LAK on r2SCAN geometries predicts that a Zn atom (neighbours O at 1.92, 1.98, 2.02 and 2.04 Å; nearest metal Ga at 2.89 Å; 4.64 Å from the defect) at an O vacancy holding two H (charge +1; as H2; the missing O was bonded to 3 Ga; nearest metals Ga at 1.9 Å, Ga at 2.4 Å, Ga at 2.8 Å, Ga at 3.0 Å and Ga at 3.2 Å) in amorphous In-Ga-Zn oxide (In:Ga:Zn = 1:4:1) (remark: not checked against measurements; a learned potential made the glass; the isotropic part lacks core polarization; this form is never the stable one in HSE06) has a ⁶⁷Zn Fermi contact coupling constant of 9.5 MHz, a ⁶⁷Zn hyperfine tensor eigenvalue closest to zero of 8.9 MHz, a principal ⁶⁷Zn HFCC (middle in magnitude) of 9.3 MHz and a principal ⁶⁷Zn hyperfine coupling constant of largest magnitude of 10.3 MHz.

r2SCAN gives Sr-doped tetragonal (P42/nmc) ZrO₂ with Sr on 6.25% of cation sites and compensating vacancies on 3.12% of O sites (coherent with the (001) plane of the polar phase at 0% biaxial strain, in its own most stable orientation, one SQS supercell (Zr₃₀Sr₂O₆₂)) (remark: not checked against measurements; the tetragonal cell is distorted, and is tetragonal only on average) an average high-frequency dielectric constant ε∞ of 4.89.

r2SCAN predicts that W replacing Hf adjacent to a Zr vacancy defect in ordered Hf₀.₅Zr₀.₅O₂ (Pc, no. 7) (alloy with ordered site occupancies, energetically preferred defect structure taken separately for each charge) (remark: the supercell may bias an open shell's anisotropy; not checked against measurements) has a change in formation energy per unit tensile biaxial strain in the (001) plane for charge state -4 with the Fermi level at the valence band maximum of -47 meV/% and a slope of defect formation energy vs. tensile strain, uniaxial stress along [100], charge -4, Fermi level at the valence band edge of 70 meV/%.

r2SCAN+rVV10 gives Pd adatom on free-standing monolayer h-BN (remark: not checked against measurements) a formation energy of the neutral defect relative to bulk fcc Pd of 3.13 eV.

RPBE gives S adatom on clean TiN(100) (coverage of 0.86 nm⁻²) (remark: the same calculation in r2SCAN+rVV10 missed its lab check; a bond of the surface opens) an energy of adsorption, negative when adsorption is favorable of -3.70 eV.

B3LYP-D4/C-PCM with no outer waters predicts that aqueous-phase [Si(C₇H₅O₃)(OH)₃] (tetrahedral, singlet, ligand bound by 1 carboxyl O, protonated at phenolic O; ligand, in any protonation state: salicylate) has a harmonic frequency of the highest-energy normal mode of 3809 cm⁻¹.

r2SCAN+rVV10 gives one molybdenum atom on an unsupported 1H-phase WS₂ monolayer with one sulfur vacancy on the upper side (adsorbed from above) an electrons lost by Mo according to Bader charge analysis of 0.54 e, a local magnetic moment on the Mo atom from Hirshfeld partitioning of 1.94 μB, a total spin moment M_tot of 2 μB and a shortest Mo–W distance d_min of 2.63 Å.

HSE06 on r2SCAN+rVV10 geometries predicts that tetragonal (P42/nmc) Hf0.5Zr0.5O2 with Gd on 6.25% of the cation sites and compensating vacancies on 1.56% of the O sites (clamped to the polar phase's (111) plane at 0% biaxial strain, in its own lowest orientation, one quasi-random Hf15Zr15Gd2O63 cell) (remark: the same calculation in r2SCAN+rVV10 missed its lab check; the tetragonal cell is distorted, and is tetragonal only on average) has a film energy relative to the polar orthorhombic phase (Pca2_1) film of 17.7 meV per formula unit.